Relaxed structures from a DFT study of the Se vacancy at the Se core of the 30° Shockley partial in ZnSe (F-43m)

They can include metastable forms and reference structures, such as a clean host or a free molecule. Learned potentials proposed many of the starting structures, and made any amorphous part.

The defect in the dipole's cell (Se287Zn288, charge -2), relaxed in r2SCAN:
575
Lattice="21.4935 -19.6491 0.9503 20.2659 19.6491 -1.1305 0 0 16.0278" pbc="T T T"
Se 11.005 9.364 -0.537
Zn 27.242 10.27 -0.527
Se 27.234 12.705 -0.49
Se 15.68 6.098 -0.378
Se 22.665 6.128 -0.363
Zn 24.967 6.969 -0.43
Se 17.986 9.376 -0.376
Se 24.94 9.415 -0.438
Zn 13.326 10.179 -0.432
Zn 20.302 10.203 -0.378
Se 13.355 12.651 -0.42
Se 20.317 12.656 -0.35
Zn 22.635 13.491 -0.388
Zn 22.728 3.675 -0.291
Zn 17.995 6.917 -0.349
Zn 15.682 13.464 -0.348
Se 22.674 15.938 -0.32
Zn 18.076 16.759 -0.252
Zn 20.595 0.398 -0.107
Zn 13.631 0.36 -0.025
Se 16.149 -3.695 0.147
Zn 18.44 -2.872 0.078
Zn 25.426 -2.876 0.098
Se 11.365 -0.447 0.071
Se 30.22 -3.611 0.198
Se 13.907 -6.96 0.337
Zn 30.193 -6.097 0.31
Zn 11.519 -2.855 0.268
Zn 9.267 -6.076 0.568
Zn 32.585 -2.885 0.601
Se 37.237 -3.724 0.692
Se 9.231 -3.644 0.666
Zn 4.723 -2.858 0.73
Zn 30.733 0.662 0.716
Se 39.718 -0.43 0.833
Se 4.91 -0.426 0.891
Zn 37.423 0.405 0.905
Se 32.871 -0.447 0.974
Zn 2.634 0.411 0.991
Se 37.59 2.86 1.086
Zn 5.197 3.579 1.249
Zn 33.052 3.763 1.217
Zn 9.114 -0.009 1.346
Se 33.059 6.201 1.281
Se 9.763 2.58 1.441
Se 30.751 2.999 1.42
Zn 7.523 6.883 1.404
Se 12.143 5.994 1.537
Zn 28.414 7.036 1.462
Se 28.401 9.47 1.469
Zn 26.115 13.582 1.519
Zn 12.106 3.464 1.6
Zn 26.183 3.705 1.613
Se 26.13 6.155 1.568
Zn 14.457 6.856 1.611
Zn 21.495 6.945 1.639
Se 14.486 9.338 1.575
Se 21.476 9.4 1.621
Zn 16.805 10.171 1.624
Zn 23.787 10.247 1.573
Se 16.84 12.636 1.649
Se 23.802 12.697 1.603
Se 16.941 2.843 1.721
Se 23.897 2.857 1.718
Zn 19.246 3.661 1.733
Se 19.186 6.118 1.657
Zn 19.161 13.469 1.659
Se 19.224 15.925 1.736
Zn 21.553 16.761 1.702
Se 28.767 -0.371 1.805
Se 21.759 -0.426 1.914
Zn 17.112 0.393 1.914
Zn 24.046 0.407 1.882
Se 14.835 -0.432 1.98
Se 24.298 -16.785 2.122
Se 19.619 -3.69 2.09
Se 26.648 -3.668 2.12
Zn 14.954 -2.875 2.138
Zn 21.924 -2.877 2.071
Zn 28.97 -2.814 2.139
Zn 19.644 -15.959 2.153
Se 19.706 -13.502 2.219
Zn 22.03 -12.687 2.201
Se 22.047 -10.226 2.215
Zn 24.372 -9.418 2.229
Se 17.378 -6.954 2.229
Se 24.362 -6.954 2.185
Zn 19.685 -6.14 2.177
Zn 26.685 -6.134 2.225
Se 26.685 -13.575 2.251
Zn 15.107 -12.657 2.304
Se 29.023 -10.277 2.317
Se 15.097 -10.215 2.334
Zn 17.407 -9.4 2.253
Se 31.353 -6.953 2.338
Zn 12.736 -6.119 2.341
Se 12.676 -3.698 2.285
Zn 31.338 -9.436 2.397
Zn 10.447 -9.359 2.49
Se 10.427 -6.924 2.537
Zn 33.688 -6.169 2.531
Se 33.736 -3.703 2.624
Zn 8.079 -2.29 2.553
Se 5.893 -3.625 2.714
Zn 36.078 -2.889 2.698
Zn 6.616 0.019 2.749
Zn 40.903 0.41 2.835
Se 36.241 -0.427 2.896
Se 1.429 -0.432 2.952
Zn 33.953 0.454 3.024
Zn 36.456 3.7 3.102
Se 6.391 2.637 3.198
Se 34.14 2.896 3.221
Zn 31.896 7.015 3.301
Zn 8.688 3.528 3.407
Zn 29.588 3.765 3.442
Se 8.685 6.031 3.417
Se 29.585 6.21 3.437
Zn 10.999 6.876 3.515
Se 11.006 9.364 3.464
Zn 27.238 10.29 3.476
Se 27.226 12.725 3.514
Se 13.405 2.8 3.64
Se 27.331 2.887 3.627
Se 15.679 6.094 3.624
Se 22.664 6.131 3.644
Zn 24.966 6.969 3.577
Se 17.987 9.376 3.629
Se 24.941 9.419 3.568
Zn 13.329 10.176 3.568
Zn 20.304 10.205 3.626
Se 13.36 12.645 3.582
Zn 22.641 13.499 3.615
Se 20.433 2.85 3.748
Zn 15.713 3.627 3.698
Zn 22.732 3.679 3.716
Zn 17.994 6.915 3.652
Se 20.322 12.66 3.656
Zn 15.686 13.463 3.652
Se 22.689 15.946 3.693
Zn 18.081 16.756 3.747
Se 11.239 -0.465 3.812
Zn 27.534 0.451 3.765
Se 18.297 -0.424 3.927
Se 25.245 -0.418 3.88
Zn 13.509 0.33 3.92
Zn 20.585 0.399 3.902
Se 20.798 -16.783 4.143
Zn 23.137 -15.971 4.122
Se 16.139 -3.691 4.147
Se 23.118 -3.688 4.086
Zn 18.432 -2.873 4.082
Zn 25.434 -2.869 4.1
Se 23.187 -13.507 4.197
Zn 18.558 -12.678 4.23
Zn 25.526 -12.71 4.227
Se 25.539 -10.239 4.236
Zn 20.882 -9.41 4.217
Se 20.861 -6.955 4.183
Se 27.871 -6.944 4.244
Zn 16.202 -6.133 4.232
Zn 23.179 -6.145 4.18
Se 30.209 -3.605 4.205
Se 16.243 -13.497 4.297
Se 18.566 -10.225 4.252
Zn 13.93 -9.394 4.344
Zn 27.866 -9.42 4.299
Se 13.902 -6.958 4.332
Zn 30.193 -6.089 4.315
Zn 11.489 -2.81 4.291
Se 11.614 -10.194 4.469
Zn 9.234 -5.993 4.503
Se 9.155 -3.547 4.5
Zn 32.556 -2.838 4.622
Se 37.243 -3.726 4.686
Zn 4.745 -2.845 4.742
Se 4.997 -0.412 4.758
Se 39.73 -0.433 4.821
Zn 2.689 0.396 4.908
Zn 37.444 0.408 4.886
Se 32.716 -0.386 4.986
Se 37.597 2.861 5.088
Zn 5.192 3.594 5.145
Zn 33.039 3.769 5.255
Se 33.055 6.206 5.292
Zn 7.517 6.907 5.385
Zn 28.417 7.031 5.441
Se 9.914 2.792 5.483
Se 30.731 3.018 5.454
Se 12.191 6.101 5.548
Se 28.399 9.467 5.461
Zn 26.084 13.522 5.541
Zn 12.214 3.625 5.612
Zn 26.188 3.7 5.646
Se 26.133 6.151 5.573
Zn 14.508 6.909 5.619
Zn 21.489 6.938 5.647
Se 14.504 9.377 5.583
Se 21.466 9.391 5.628
Zn 16.823 10.194 5.63
Zn 23.776 10.226 5.58
Se 23.775 12.671 5.615
Se 16.934 2.844 5.722
Se 23.9 2.855 5.724
Zn 19.24 3.657 5.737
Se 19.18 6.114 5.663
Se 16.846 12.655 5.657
Zn 19.168 13.482 5.664
Se 19.224 15.937 5.742
Zn 21.55 16.783 5.703
Se 28.618 -0.428 5.82
Zn 10.293 0.319 5.847
Se 14.797 -0.425 5.933
Se 21.769 -0.425 5.912
Zn 17.084 0.39 5.898
Zn 24.063 0.404 5.869
Se 24.308 -16.795 6.108
Se 19.617 -3.688 6.093
Se 26.629 -3.688 6.132
Zn 14.944 -2.864 6.137
Zn 21.924 -2.876 6.074
Zn 30.759 0.665 6.08
Zn 19.65 -15.959 6.154
Se 26.685 -13.563 6.213
Se 19.708 -13.502 6.225
Zn 22.032 -12.687 6.201
Se 22.046 -10.228 6.22
Zn 24.372 -9.423 6.233
Se 17.376 -6.952 6.233
Se 24.355 -6.961 6.193
Zn 19.684 -6.138 6.182
Zn 26.678 -6.15 6.235
Zn 28.953 -2.861 6.158
Zn 15.105 -12.653 6.312
Se 29.022 -10.26 6.314
Se 15.094 -10.211 6.339
Zn 17.406 -9.399 6.259
Se 31.356 -6.95 6.341
Zn 12.723 -6.131 6.334
Se 12.664 -3.703 6.262
Zn 31.343 -9.434 6.401
Zn 10.44 -9.345 6.468
Se 10.401 -6.905 6.48
Zn 33.692 -6.17 6.528
Se 33.749 -3.705 6.607
Zn 8.151 -2.838 6.637
Se 5.838 -3.697 6.742
Zn 36.095 -2.899 6.697
Zn 40.91 0.408 6.822
Se 1.449 -0.409 6.91
Se 8.216 -0.422 6.914
Se 36.293 -0.442 6.88
Zn 5.98 0.433 6.851
Zn 34.013 0.387 6.965
Zn 36.455 3.695 7.103
Se 6.296 2.872 7.211
Se 34.153 2.857 7.218
Zn 31.897 7.037 7.304
Zn 8.677 3.634 7.407
Se 8.672 6.111 7.416
Se 29.573 6.268 7.447
Zn 29.594 3.852 7.466
Zn 11.004 6.901 7.537
Se 11.01 9.386 7.476
Zn 27.239 10.253 7.485
Se 27.231 12.685 7.524
Se 27.354 2.87 7.639
Se 15.693 6.114 7.637
Se 22.662 6.124 7.649
Zn 24.965 6.96 7.582
Se 17.989 9.383 7.637
Se 24.935 9.406 7.575
Zn 13.334 10.192 7.58
Zn 20.304 10.206 7.635
Se 13.359 12.661 7.592
Zn 22.629 13.496 7.627
Se 13.449 2.838 7.653
Zn 15.753 3.654 7.718
Zn 22.726 3.671 7.721
Zn 18.007 6.925 7.664
Se 20.313 12.659 7.664
Zn 15.686 13.471 7.662
Se 22.664 15.944 7.699
Zn 27.478 0.403 7.835
Se 20.428 2.847 7.752
Zn 18.077 16.764 7.755
Se 18.287 -0.421 7.916
Se 25.201 -0.429 7.904
Zn 20.581 0.395 7.897
Se 11.452 -0.45 7.964
Zn 13.7 0.399 7.974
Se 20.8 -16.784 8.144
Zn 23.14 -15.969 8.114
Se 16.132 -3.687 8.142
Se 23.109 -3.693 8.094
Zn 18.427 -2.869 8.083
Zn 25.426 -2.877 8.112
Se 23.192 -13.506 8.195
Zn 18.556 -12.679 8.235
Zn 25.533 -12.718 8.216
Se 25.543 -10.243 8.237
Zn 20.88 -9.411 8.223
Se 20.857 -6.956 8.19
Zn 16.196 -6.13 8.232
Zn 23.174 -6.149 8.187
Se 30.222 -3.608 8.212
Se 16.241 -13.5 8.302
Se 18.563 -10.225 8.258
Zn 13.927 -9.388 8.348
Zn 27.871 -9.427 8.312
Se 13.893 -6.952 8.331
Se 27.874 -6.948 8.253
Zn 30.196 -6.094 8.323
Zn 11.529 -2.865 8.289
Se 11.607 -10.173 8.46
Zn 9.281 -6.143 8.544
Se 9.258 -3.724 8.611
Zn 32.587 -2.882 8.614
Se 37.239 -3.718 8.702
Zn 30.733 0.664 8.731
Zn 4.718 -2.855 8.756
Se 39.726 -0.424 8.822
Se 4.818 -0.406 8.851
Zn 37.429 0.406 8.908
Se 32.872 -0.444 8.988
Zn 2.553 0.422 8.959
Zn 9.383 0.295 9.086
Se 37.591 2.862 9.095
Zn 5.13 3.675 9.213
Zn 33.051 3.769 9.229
Se 33.054 6.209 9.29
Se 9.822 2.767 9.413
Se 30.751 3.002 9.433
Zn 7.526 6.902 9.431
Zn 28.412 7.023 9.475
Se 28.4 9.454 9.481
Zn 26.081 13.505 9.54
Zn 12.176 3.544 9.619
Zn 26.181 3.698 9.626
Se 12.167 6.05 9.554
Se 26.127 6.146 9.582
Zn 14.481 6.887 9.628
Se 14.494 9.361 9.59
Se 21.465 9.389 9.635
Zn 16.814 10.183 9.639
Zn 23.775 10.219 9.587
Se 23.77 12.664 9.62
Se 16.952 2.847 9.739
Se 23.894 2.852 9.731
Zn 19.253 3.661 9.75
Se 19.186 6.117 9.673
Zn 21.494 6.937 9.654
Se 16.84 12.645 9.663
Zn 19.159 13.475 9.673
Se 19.213 15.931 9.749
Zn 21.536 16.774 9.716
Se 28.766 -0.37 9.818
Se 21.749 -0.428 9.921
Zn 17.133 0.395 9.922
Zn 24.038 0.402 9.893
Se 14.86 -0.424 9.987
Se 24.266 -16.773 10.129
Se 19.609 -3.688 10.097
Se 26.649 -3.668 10.135
Zn 14.959 -2.87 10.147
Zn 21.917 -2.878 10.082
Zn 19.646 -15.958 10.155
Se 19.71 -13.501 10.228
Se 26.67 -13.507 10.244
Zn 22.035 -12.686 10.203
Se 22.049 -10.226 10.224
Zn 24.376 -9.419 10.235
Se 24.363 -6.954 10.197
Se 17.368 -6.95 10.237
Zn 19.678 -6.139 10.188
Zn 26.687 -6.134 10.241
Zn 28.971 -2.813 10.153
Zn 15.104 -12.652 10.316
Se 29.025 -10.261 10.334
Se 15.09 -10.21 10.343
Zn 17.402 -9.397 10.265
Zn 12.734 -6.13 10.348
Se 12.684 -3.705 10.294
Zn 31.342 -9.425 10.415
Se 31.356 -6.944 10.353
Zn 10.453 -9.389 10.496
Se 10.433 -6.96 10.536
Zn 33.691 -6.163 10.545
Se 33.739 -3.698 10.638
Zn 8.122 -2.825 10.633
Se 5.823 -3.715 10.74
Zn 36.081 -2.884 10.711
Zn 40.875 0.413 10.843
Se 36.25 -0.422 10.907
Zn 6.017 0.37 10.867
Se 8.221 -0.47 11.004
Se 1.397 -0.417 10.958
Zn 33.96 0.456 11.036
Zn 36.458 3.702 11.113
Se 6.269 2.838 11.218
Se 34.141 2.9 11.232
Zn 31.895 7.011 11.318
Zn 8.668 3.494 11.438
Se 8.678 6.025 11.437
Zn 29.587 3.761 11.457
Se 29.583 6.206 11.453
Zn 10.989 6.881 11.537
Se 11.005 9.369 11.481
Zn 27.235 10.256 11.493
Se 27.23 12.684 11.528
Se 27.33 2.884 11.642
Se 15.686 6.102 11.64
Zn 24.963 6.955 11.592
Se 17.986 9.378 11.644
Se 24.935 9.401 11.583
Zn 13.328 10.18 11.586
Zn 20.301 10.203 11.642
Se 13.359 12.649 11.598
Zn 22.627 13.493 11.633
Se 13.428 2.801 11.658
Zn 15.723 3.637 11.716
Zn 22.731 3.673 11.732
Se 22.661 6.124 11.66
Zn 17.999 6.919 11.669
Se 20.311 12.657 11.671
Zn 15.685 13.466 11.668
Se 22.663 15.941 11.706
Zn 27.531 0.448 11.779
Se 20.433 2.848 11.766
Zn 18.077 16.761 11.765
Se 18.299 -0.422 11.948
Se 25.241 -0.419 11.892
Zn 20.587 0.397 11.918
Se 11.412 -0.494 11.955
Zn 13.629 0.326 11.998
Zn 23.111 -15.954 12.134
Se 23.114 -3.69 12.097
Zn 18.432 -2.872 12.096
Zn 25.431 -2.871 12.112
Se 20.78 -16.78 12.155
Se 23.182 -13.494 12.21
Zn 18.56 -12.678 12.241
Zn 25.515 -12.687 12.244
Zn 20.884 -9.411 12.229
Se 20.858 -6.955 12.194
Zn 16.197 -6.132 12.246
Zn 23.178 -6.149 12.192
Se 16.138 -3.689 12.16
Se 30.211 -3.603 12.22
Se 16.243 -13.494 12.308
Se 18.565 -10.224 12.262
Se 25.538 -10.221 12.252
Zn 27.871 -9.418 12.323
Se 13.897 -6.96 12.348
Se 27.873 -6.942 12.262
Zn 30.194 -6.086 12.332
Zn 11.548 -2.839 12.343
Zn 13.926 -9.396 12.359
Se 11.611 -10.198 12.491
Zn 9.279 -6.135 12.565
Se 9.26 -3.725 12.617
Zn 32.559 -2.836 12.637
Se 37.241 -3.723 12.702
Zn 4.72 -2.863 12.764
Se 39.734 -0.429 12.848
Se 4.81 -0.414 12.874
Zn 37.446 0.408 12.905
Se 32.72 -0.385 12.999
Zn 2.548 0.42 12.983
Se 37.593 2.862 13.103
Zn 5.114 3.675 13.208
Zn 33.041 3.768 13.269
Se 33.056 6.205 13.309
Zn 7.527 6.888 13.417
Se 9.897 2.745 13.496
Se 30.732 3.018 13.469
Zn 28.416 7.023 13.46
Se 28.4 9.457 13.484
Zn 26.085 13.508 13.541
Zn 12.193 3.602 13.615
Se 12.181 6.084 13.56
Se 26.132 6.147 13.591
Zn 14.496 6.9 13.632
Se 14.499 9.37 13.599
Se 21.464 9.388 13.643
Zn 16.817 10.189 13.646
Zn 23.775 10.22 13.592
Se 23.774 12.665 13.624
Se 16.936 2.844 13.744
Se 23.901 2.853 13.741
Zn 26.188 3.697 13.662
Se 19.179 6.115 13.68
Zn 21.488 6.936 13.662
Se 16.841 12.651 13.673
Zn 19.163 13.478 13.682
Zn 21.541 16.779 13.725
Se 28.618 -0.427 13.833
Zn 19.24 3.659 13.755
Se 19.216 15.934 13.76
Se 21.77 -0.426 13.929
Zn 10.301 0.267 13.924
Zn 17.12 0.394 13.943
Zn 24.064 0.403 13.884
Se 14.849 -0.434 14.015
Se 24.253 -16.773 14.135
Se 19.618 -3.689 14.107
Se 26.627 -3.687 14.145
Zn 21.925 -2.877 14.088
Zn 30.761 0.664 14.092
Zn 19.646 -15.956 14.174
Se 19.708 -13.5 14.24
Zn 22.033 -12.686 14.223
Se 22.045 -10.227 14.236
Se 17.375 -6.953 14.245
Se 24.354 -6.962 14.209
Zn 19.684 -6.14 14.195
Zn 14.969 -2.873 14.17
Zn 28.952 -2.86 14.172
Se 26.666 -13.51 14.251
Zn 15.106 -12.654 14.326
Se 29.025 -10.271 14.336
Zn 17.406 -9.4 14.272
Zn 24.372 -9.425 14.258
Zn 26.676 -6.149 14.251
Se 12.7 -3.728 14.318
Se 15.094 -10.212 14.353
Zn 31.341 -9.437 14.421
Se 31.356 -6.952 14.358
Zn 12.734 -6.15 14.369
Zn 10.447 -9.373 14.513
Zn 33.691 -6.172 14.545
Se 10.422 -6.94 14.568
Se 33.749 -3.706 14.623
Se 5.838 -3.713 14.74
Zn 8.157 -2.872 14.654
Zn 36.094 -2.9 14.715
Se 36.295 -0.443 14.899
Zn 5.967 0.416 14.875
Zn 40.894 0.409 14.871
Se 8.195 -0.461 14.981
Se 1.426 -0.415 15.001
Zn 34.015 0.384 14.98
Zn 36.456 3.694 15.12
Se 6.279 2.854 15.204
Se 34.154 2.855 15.233
Zn 31.9 7.029 15.328
Se 8.673 6.046 15.441
Zn 8.677 3.541 15.453
Zn 29.596 3.851 15.482
Se 29.575 6.268 15.466
Zn 10.992 6.874 15.553
Se 13.417 2.81 15.664
Se 27.355 2.871 15.656
Zn 15.722 3.636 15.73
Zn 27.479 0.404 15.849
Se 20.431 2.849 15.768
Se 25.202 -0.428 15.918
Se 18.306 -0.423 15.956
Se 23.11 -3.693 16.108
Se 20.791 -16.782 16.17
Zn 23.129 -15.964 16.159
Se 23.187 -13.503 16.225
Zn 20.88 -9.412 16.239
Se 20.857 -6.957 16.204
Zn 23.174 -6.148 16.202
Se 16.242 -13.502 16.316
Zn 18.556 -12.68 16.251
Zn 25.531 -12.724 16.276
Se 18.563 -10.226 16.271
Se 25.541 -10.247 16.268
Zn 27.869 -9.431 16.328
Se 27.872 -6.951 16.268
Zn 16.206 -6.136 16.254
Zn 13.933 -9.395 16.371
Se 11.616 -10.183 16.501
